First-principles data

the transition state of the gas-phase ligand exchange Ir(acac)(CO)2 + AlH(CH3)2 → IrH(CO)2 + Al(acac)(CH3)2 (singlet path, step 2 of 2; acac: acetylacetonate) was studied in ωB97X-D3(BJ), where its Ir-O distance (bond that the reaction breaks) equals 2.07 Å, its Ir-O Mayer bond order (bond that the reaction breaks) equals 0.33, its Al-H distance (bond that the reaction breaks) equals 2.09 Å, its Al-H Mayer bond order (bond that the reaction breaks) equals 0.21, its Ir-H distance (bond that the reaction forms) equals 1.66 Å and its Ir-H Mayer bond order (bond that the reaction forms) equals 0.67. Within rev-vdW-DF2, Al(CH3CH(CH2)CH3)(hfac) adsorbed on Al/Cu-terminated θ-CuAl2(101) (hfac: hexafluoroacetylacetonate) is found to have a net Bader charge on the adsorbate of -1.17 e, a work function change on adsorption (one adsorbate per 1.88 nm²) of 0.06 eV and a highest harmonic wavenumber of the adsorbate of 3099 cm-1. C2H4 on hydroxylated β-phase Ga2O3(010), 5.8 terminal and 5.8 bridging OH per nm² (molecular adsorption, coverage 0.73 nm⁻²) was studied in r²SCAN+rVV10, where its net Bader charge on the adsorbate equals 0.02 e and its vacuum level shift on adsorption equals 0.05 eV. Nb on Al's site in InAlP2 [P-4m2] was studied in DD-RSH-CAM, where its distance from the Nb atom to its nearest neighbour, P (charge -1) equals 2.48 Å and its displacement of the Nb atom from the lattice site (charge -1) equals 0.12 Å. Within HSE06, N on O's site in anatase TiO2 [I41/amd] (net spin 1 μB at charge 0 and 0 μB at charge -1) (remark: one charge is never the lowest (negative U); such values missed their lab check) is found to have a relaxation energy (charge 0, from the geometry of charge -1) of 1.13 eV, a Huang Rhys factor (charge 0, from the geometry of charge -1) of 20, an effective phonon energy (charge 0, along the 0/-1 configuration coordinate) of 51 meV, a relaxation energy (charge -1, from the geometry of charge 0) of 1.18 eV, a Huang Rhys factor (charge -1, from the geometry of charge 0) of 19 and an effective phonon energy (charge -1, along the 0/-1 configuration coordinate) of 56 meV. Within PW6B95-D3(BJ)//ωB97X-D3(BJ), InH2F + H2 → InH3 + HF (gas-phase protonolysis) (remark: the same calculation in ωB97M-V missed its lab check on activation energies) is found to have an activation enthalpy at 298 K (from separated reactants, singlet path) of 78.5 kJ/mol. An O atom (bonded to 1 In and 2 Ga; 2.38 Å from the defect) at an O vacancy (charge 0; the missing O was bonded to 3 Ga; nearest metals Ga at 1.5 Å, In at 2.2 Å, Ga at 2.8 Å, Ga at 2.9 Å and Ga at 3.4 Å) in amorphous indium gallium oxide with an atomic In:Ga ratio of 1:2 was studied in r2SCAN (remark: such values missed their lab check; a learned potential made the glass), where its quadrupole coupling C_Q of ¹⁷O equals 5.13 MHz and its field-gradient asymmetry η equals 0.40. Within r2SCAN, an O atom (bonded to 4 In; 3.27 Å from the defect) at an O vacancy (charge 0; the missing O was bonded to 4 In; nearest metals In at 1.9 Å, In at 2.1 Å, In at 2.3 Å, In at 2.8 Å and In at 3.9 Å) in amorphous In2O3 (a-In2O3) (remark: such values missed their lab check; a learned potential made the glass; the structure isn't a minimum in HSE06; it may ionize in a larger cell) is found to have a quadrupole coupling C_Q of ¹⁷O of -2.48 MHz and a field-gradient asymmetry η of 0.65. Within HSE06, the Ca(Hf)–V(O) complex in m-HfO2 (ground-state configuration in each charge state) (remark: the supercell may bias an open shell's anisotropy; its two charges lie on unlike sites or axes; not checked against measurements) is found to have a transition level above the valence band top at a hydrostatic volume change of -1.5% (-1/-2) of 4.962 eV, a transition level above the valence band top at a hydrostatic volume change of +1.5% (-1/-2) of 4.933 eV, a transition level above the valence band top at -2% biaxial strain in the (001) plane (-1/-2) of 5.147 eV, a transition level above the valence band top at +2% biaxial strain in the (001) plane (-1/-2) of 4.802 eV, a transition level above the valence band top at -1% strain under uniaxial stress along [100] (-1/-2) of 4.975 eV and a transition level above the valence band top at +1% strain under uniaxial stress along [100] (-1/-2) of 4.910 eV. The B(Ge)–V(Ge) complex in Ge (total magnetic moment 0 μB for q = -1 and 1 μB for q = -2) was studied in HSE06 (remark: the spin is unsure; the pair isn't bound at some charges; depends on the cell's size; such energies were too low in their lab check), where its vertical emission energy if radiative (electron capture at charge -1) equals 0.28 eV, its vertical photoionization energy (electron release from charge -2) equals 0.43 eV, its vertical emission energy if radiative (hole capture at charge -2) equals 0.36 eV and its vertical photoionization energy (hole release from charge -1) equals 0.51 eV. inward diffusion of O at the Si-terminated C49-TiSi2(021) surface (axes a < c < b, 1.2 O atoms/nm², from its most stable site up to 2.37 Å deep to that 2.37 to 4.73 Å deep) was studied in r²SCAN+rVV10 on rescaled rev-vdW-DF2 geometries (remark: not checked against measurements; the real surface would probably be partly covered by its own adatoms; metastable, as a structure with a displaced host atom lies lower), where its overall barrier (without zero-point energy) equals 1.17 eV. Within LAK on r²SCAN geometries, an O atom (bonded to 3 In and 1 Zn; to 2 In and 2 Zn without the defect; 1.91 Å from the defect) at an O vacancy holding two H (charge 0; as two H on metals; the missing O was bonded to 1 In and 3 Zn; nearest metals Zn at 1.8 Å, In at 1.8 Å, Zn at 2.2 Å, Zn at 2.7 Å and In at 3.2 Å) in amorphous indium zinc oxide with an atomic In:Zn ratio of 1:2 (remark: such values missed their lab check; a learned potential made the glass; the sign means little, as η is near 1) is found to have a quadrupole coupling C_Q of ¹⁷O of -2.31 MHz. the intermediate in the aqueous cleavage of the Zn-O bond of Zn(OH)(H2O)2-OZn(OH)(H2O)2 (a cluster model of an oxide of In, Ga, Zn or Sn, such as IGZO or ITO) by HCl (3 further explicit waters, etchant at 1 mol/L, its parts already together, a path on which the metal first binds the new group; at this point: with the bond whole and a new group other than water on the metal) was studied in ωB97M-V/SMD//B3LYP-D4, where its Zn-O Wiberg bond order (bond to the leaving group) equals 0.14. Within harmonic transition-state theory on rev-vdW-DF2, the dissociation step *Ti(C6H6)2 → *Ti(C6H6) + *C6H6 on the (0001) facet of Ti5Si3 terminated by both Si and Ti (remark: this method missed its lab check on barriers) is found to have a log10 of the forward rate constant in s⁻¹ (200 °C) of 6.0, a log10 of the forward rate constant in s⁻¹ (300 °C) of 7.3, a log10 of the forward rate constant in s⁻¹ (400 °C) of 8.2 and a log10 of the reaction probability per collision from the gas (300 °C) of 0.0. An added W atom (bonded to 6 O at 1.78 to 2.21 Å; 3.0 Å into the amorphous In3GaZn2O8 from the interface) at W on In's site with added H (charge +4; 4.5 Å into the amorphous In3GaZn2O8 from the interface) in a stack of amorphous HfO2 on amorphous In3GaZn2O8 was studied in HSE06 ΔSCF (remark: atoms' shifts narrowly missed their lab check; one small model of the interface; includes a wider rearrangement of the stack), where its core-level W 4f7/2 binding energy (from the valence band maximum of amorphous In3GaZn2O8, calibrated to one measured line) equals 34.10 eV. The etch step *Al + *NH2 + HF(g) + NH3(g) → *Al-F + NH3(g) + NH3(g) (HF turning NH2 into NH3, with NH3 as the proton's relay) on AlN(10-10), with one NH2 on each top Al and one H on each top N (0.93 nm² cell) was studied in r²SCAN+rVV10, where its change in the cell's outward dipole (after the step, with any gaseous product gone, from the surface before the step) equals -0.14 e Å. NH2O⁻-induced Ge–Ge cleavage of GeH2(OH)-GeH3 in water (cluster model for Ge) (with 3 extra explicit water molecules and 1 M etchant, via an associative route) was studied in LC-ωPBE-D3(BJ)/SMD//B3LYP-D4 (remark: this method missed its lab check; no saddle was found, so a constrained structure stands in for it), where its Gibbs energy of the first transition state relative to the separated reactants (Ge-O forms, 25 °C) equals 27.5 kJ/mol. The reaction Si-H* + Sb(NMe2)3 → Si-Sb(NMe2)2* + HNMe2 (ligand exchange on a hydrogen-ended surface) on Si(100)-(2×1):H, one H per surface dimer atom (slab model with a 1.18 nm² lateral cell) was studied in transition-state theory on ωB97M-V//r²SCAN+rVV10 (remark: not checked against measurements), where its log10 of the rate constant of crossing the barrier in s⁻¹ (from the adsorbed state, 100 °C) equals 2.5, its log10 of the rate constant of crossing the barrier in s⁻¹ (from the adsorbed state, 200 °C) equals 4.6, its log10 of the rate constant of crossing the barrier in s⁻¹ (from the adsorbed state, 300 °C) equals 6.0 and its log10 of the rate constant of crossing the barrier in s⁻¹ (from the adsorbed state, 400 °C) equals 7.0. The 14 Ga atoms in In-Ga-Zn oxide (amorphous, 3:1:1 metal atomic ratio) (no defects, quench #6) was studied in r2SCAN (remark: not checked against measurements; a learned potential made the glass), where its standard deviation over atoms of the initial-state Ga 1s shift equals 0.19 eV, its lowest initial-state Ga 1s binding-energy shift (relative to their mean) equals -0.26 eV and its highest initial-state Ga 1s binding-energy shift (relative to their mean) equals 0.36 eV. Within B3LYP-D4/C-PCM with 12 explicit outer waters, [Pb(C6H4O2)(OH)]⁻(aq) (trigonal pyramidal, singlet, ligand bound by 2 phenolic O; ligand, in any protonation state: catecholate) is found to have a mean bond length from Pb to the ligand's phenolic O of 2.336 Å, a mean bond length from Pb to hydroxide of 2.294 Å, a number of hydrogen bonds donated to the outer waters of 1 and a number of hydrogen bonds accepted from the outer waters of 6. Within r²SCAN+rVV10 with HSE06 band edges, a Cd(Mo) center in 2H-MoSe2 (remark: a charge may not be stable) is found to have a transition level above valence band (+1/0) of 0.14 eV, a transition level below conduction band (+1/0) of 1.25 eV, a transition level above valence band (0/-1) of 0.30 eV and a transition level below conduction band (0/-1) of 1.09 eV. The band of the O-H stretch of hydrogen-bonded OH bonded to Ru and Si (one mode per cell) at the reacting site after the step O-Ru(C5H5)(CO)2* + H2O → O-Ru(OH)(CO)2* + CpH (earlier: RuCpEt(CO)2 binds at O-H and loses Et as C2H6) on OH-terminated α-cristobalite SiO2(101) with 4.9 single Si-OH groups per nm² (computational cell 1.6 nm² in area) was studied in r²SCAN+rVV10 (remark: the product may have lower forms), where its mean length of the stretching bonds equals 0.974 Å, its Cartesian force constant between the bond's two atoms (along the bond) equals 43.9 eV/Å² and its hydrogen-bond length from H to O equals 2.04 Å. The Cd(Ga)–Cd(Ga) complex in GaN (charge -1, spin 1/2, about Cs symmetry, nucleus: N with 3 Ga at 1.90 to 1.92 Å and 1 Cd at 2.17 Å, 3.32 Å from the atom with the most spin) was studied in DD-PBE0 on HSE06 geometries, where its isotropic ¹⁴N hyperfine coupling a equals 7.46 MHz, its axial ¹⁴N hyperfine coupling b (A∥ = a + 2b) equals 6.10 MHz and its net spin on the atom (in its Voronoi cell) equals 0.116 electrons. nickel solute at the Σ9 (221)[1-10] coincidence-site-lattice symmetric tilt boundary in bcc molybdenum (on the Mo site under the strongest compression, 1 solute/0.89 nm²) was studied in r2SCAN (remark: this method missed its lab check), where its segregation energy from a substitutional site in bulk Mo (negative if bound) equals -2.02 eV.